We ran DFT (r2SCAN) on the (100) surface of tetragonal Ag1 Si2 Sr1 Zn1 (I-4m2, No. 119) (film thickness 6.4 Å) and found that its density of states within about 0.2 eV of the Fermi energy is 0.419 states/eV per atom. When a neutral N vacancy (site 2 of 8) in YInAl6N8 (Pm) (32-atom cell) is calculated with hybrid DFT (HSE06), the theoretical largest energy gap near the Fermi level is 1.874 eV, the theoretical energy separation between the highest filled and lowest empty states is 0.347 eV, the cell spin magnetic moment is 1 μ_B and the largest local magnetic moment (spin contribution) is 0.089 μ_B. When the (101) surface of tetragonal Cu1 Y3 Zn2 (P4/mmm, No. 123) (film thickness 6.6 Å) is calculated with DFT (PBEsol), the density of states within about 0.2 eV of the Fermi energy is 1.075 states/eV per atom. We ran DFT (r2SCAN) on V_Si^{×} in hexagonal Au1 Si1 Y1 (P63mc, No. 186) (calculated in a cell of 24 atoms) and found that its mean outward displacement of first-shell atoms from the defect site is 0.010 Å and its largest displacement magnitude among host-lattice atoms is 0.045 Å. We ran r2SCAN-L on In substituting for Si (site 1 of 2) in orthorhombic SiAs2 (Pbam) (1 in 16) and found that its theoretical largest energy gap near the Fermi level is 0.805 eV and its theoretical energy separation between the highest filled and lowest empty states is 0.000 eV. We ran hybrid DFT (HSE06) on W_Ta (site 1 of 3) in tetragonal C2 Ta1 Ti1 (P4mm, No. 99) (substituted fraction x = 1/12) and found that its substitution energy is 1.79 eV. We ran rev-vdW-DF2 on Ta_Pd in L12 FePd3 (substituted fraction x = 1/24) (remark: doubtful: it includes the strain energy of another functional's geometry) and found that its substitution energy is -0.91 eV. We ran DFT (PBEsol) on a neutral Eu vacancy (site 1 of 2) in EuGaGe (P63/mmc) (36-atom cell, from the pure elements) and found that its formation energy is 3.22 eV. When K4AgCl5 (I4) is calculated with DFT (PBEsol), the C13 is 7.61 GPa, the C33 is 36.53 GPa, the C44 is 5.68 GPa, the Poisson's ratio (Voigt–Reuss–Hill average) is 0.319, the polycrystalline P-wave velocity is 3.450 km/s and the vt (polycrystal) is 1.779 km/s. We ran DFT (r2SCAN) on a neutral Sr interstitial in Ba4Sr5Ir (I4/mmm) (30-atom cell) and found that its density of states within about 0.4 eV of the Fermi energy is 1.104 states/eV per atom. When the (100) surface of triclinic Ni13 V2 (P-1, No. 2) (film thickness 8.5 Å) is calculated with DFT (PBEsol), the specific surface energy is 2.86 J m⁻². When Br_O in tetragonal zircon bismuth vanadate (I41/amd, No. 141) (substituted fraction x = 1/24) is calculated with OFR2, the cell spin magnetic moment is 1 μ_B and the largest local magnetic moment (spin contribution) is 0.846 μ_B. We ran hybrid DFT (HSE06) on a (100) film of Pt5 Sc2 Zn1 (roughly 8 angstroms thick, using the ordered phase's crystallographic axes, outermost platinum atoms replaced by rhodium) and found that its theoretical band-gap energy is 0.00 eV. We ran DFT (PBEsol) on O substituting for N in Li2CeN2 (P-3m1) (1 in 12) and found that its substitution energy is -3.07 eV. We ran optB88-vdW on monoclinic Mo2 Se8 Ti1 W1 (Cm, No. 8) and found that its density of states within about 0.4 eV of the Fermi energy is 0.360 states/eV per atom. We ran DFT (r2SCAN) on a (001) film of Mg2Pd2Ga3 (about 12 Å thick (on the ordered crystal's own axes)) and found that its density of states within about 0.2 eV of the Fermi energy is 0.338 states/eV per atom.